compound; symmetry; case; theory; remark; result
amorphous In-Zn oxide (In:Zn = 1:5); -; "O atom (bonded to 1 In and 3 Zn; 2.70 Å from the defect) at interstitial H (charge +1; as a hydroxyl; nearest metals Zn at 2.2 Å, Zn at 2.4 Å, Zn at 2.4 Å, Zn at 2.7 Å and In at 2.7 Å)"; HSE06 on r2SCAN geometries; "such values missed their lab check; a learned potential made the glass; includes a lasting rearrangement of the glass"; ¹⁷O NMR quadrupolar coupling parameter C_Q -3.27 MHz
the reaction Rh(MeCp)(chd)* + H* → Rh(chd)* + MeCpH* on Rh(211) precovered with 11.2 H per nm²; -; 1.78 nm² cell, MeCpH: 1-methylcyclopentadiene, chd: 1,3-cyclohexadiene; r2SCAN+rVV10//rev-vdW-DF2; "the same calculation in rev-vdW-DF2 missed its lab check on clean surfaces' barriers; the clean surface's value is doubtful; the barrier may be too low, as DFT didn't follow the whole path; only an estimate, as no saddle converged; the slab's lower magnetic state isn't used; the clean surface's cell may differ in width"; ΔE_a,app (covered − clean), with gas-phase reference states 0.83 eV
the aqueous cleavage of the Ge-O bond of Ge(GeH3)(OH)2-OGeH3 (a cluster model of germanium's native oxide) by OH⁻; -; 3 further explicit waters, etchant at 1 mol/L, associative path; ωB97M-V/SMD//B3LYP-D4; this method missed its lab check; "ΔG‡ component at 25 °C from the electronic energy in vacuum -131.3 kJ/mol; implicit-solvent correction to the activation free energy at 25 °C 84.7 kJ/mol; zero-point energy contribution to the Gibbs free energy of activation at 25 °C 15.9 kJ/mol; ΔH‡_thermal (25 °C, excl. ZPE) -5.4 kJ/mol; entropic contribution (−TΔS‡) to the Gibbs free energy of activation at 25 °C 68.8 kJ/mol"
a shorted capacitor of polar (Pca21) ZrO2 (001) between O-ended RuO2(100) electrodes; -; 8 cation planes thick, rutile RuO2 strained to fit the film, abrupt single-domain model, polarization counted from cubic fluorite, polarized from bottom to top, with one O moved from the film's outermost layer into the electrode at the top interface, one per 80 Å², neutral cell; r2SCAN+rVV10; "this method missed its lab check; an electrode reconstructed; an energy is sensitive to spin; the film's middle turned into the tetragonal phase"; O transfer energy from the film into the electrode 4.46 eV
hydroxylated α-Al2O3(0001), with 15.3 bridging OH per nm²; -; "reaction O-H* + (O)2SiCl2* → (O)3SiCl* + HCl (later ligand exchange; following O-H* + SiCl4 → O-SiCl3* + HCl and then O-H* + O-SiCl3* → (O)2SiCl2* + HCl; the grafted Si is bonded to two O of the surface), 1.37 nm² cell"; r2SCAN+rVV10; -; length of the new silicon–oxygen bond in the reaction product 1.62 angstrom
tetragonal (P42/nmc) ZrO2 with Ca on 6.25% of the cation sites and compensating vacancies on 3.12% of the O sites; -; clamped to the polar phase's (001) plane at +2% biaxial strain, in its own lowest orientation, one quasi-random Zr30Ca2O62 cell; r2SCAN+rVV10; the tetragonal cell is distorted, and is tetragonal only on average; "theoretical density 5.635 g/cc; effective polar phonon wavenumber 243 1/cm"
hydrogen-passivated Ge(100)-2×1 surface with one hydrogen atom on each dimer atom; -; etch step (*Ge)2(*GeH)Ge• + C2F6(g) → (*Ge)2(*GeH)GeF + CF3(CF2)(g) (the dangling bond taking F from C2F6), 1.28 nm² supercell; r2SCAN+rVV10; -; "Ge-F distance at the transition state (a bond that the reaction forms) 2.10 Å; fluorine–carbon separation in the transition state for the bond that breaks 1.75 angstrom; lower limit for the imaginary reaction-coordinate frequency of the activated complex 604 1/cm"
a-In-Ga-O (cation ratio In:Ga = 1:2); -; "O atom (bonded to 1 In and 2 Ga; 2.55 Å from the defect) at an O vacancy holding one H (charge -1; as H on metal; the missing O was bonded to 3 Ga; nearest metals Ga at 1.6 Å, Ga at 2.1 Å, Ga at 2.9 Å, In at 3.1 Å and In at 3.4 Å)"; r²SCAN; "not checked against measurements; a learned potential made the glass; metals trap two of the electrons, and in HSE06 such forms are almost never as stable as charge +1; includes a lasting rearrangement of the glass; without the cell's charged background, about 0.2 eV higher per unit of positive charge; with the core hole its sign may differ"; "initial-state O 1s core-level shift (CLS) from the mean O binding energy in the defect-free film 0.27 eV; initial-state O 1s core-level binding energy shift relative to the same atom in the defect-free structure 0.24 eV"
Cl/Mo(100) at a coverage of 7.6 atoms/nm²; -; recoil ejection of MoCl from the surface, outward-normal kick to the whole MoCl group incl. shared ligands, 9 Mo-Mo, 1 Mo-Cl and 1 Cl-Mo bonds to the surface, Mo 2.03 Å below the highest atom, 0.79 nm² cell, 0 K; PBEsol on r2SCAN geometries; the same calculation in r2SCAN missed its lab check on differences between elements' cohesive energies; energy cost of removing a neutral MoCl group with both fragment and surface held rigid 9.14 eV
amorphous HfOF2; -; reaction Hf* + 4 F* + CO(g) → Hf vacancy + HfF4(CO)(g) at a top Hf atom (originally bonded to 6 F), surface unit cell of 1.39 nm²; RPBE//r2SCAN+rVV10; "not checked against measurements; one site of one small amorphous model"; overall ΔE per removed atom 0.65 eV
MgZn3Se4; P-43m, #215; titanium at an interstitial site (Ti_i), alloy with ordered site occupancies; r2SCAN with HSE06 band edges; "a lower state may be missing; such peaks were too low in GaN"; peak emission energy E_em for hole capture at charge +1 (if radiative) 1.28 eV
monoclinic ZrO2; P21/c; C on O's site next to Y on Zr's site, charge +2, spin 1/2, on the O site with 3 Zr at a mean 2.09 Å, about C1 symmetry; HSE06; -; "total net spin on carbon atoms 0.51 electrons; total net spin on oxygen atoms 0.29 electrons; total net spin on yttrium atoms 0.00 electrons; total net spin on zirconium atoms 0.20 electrons"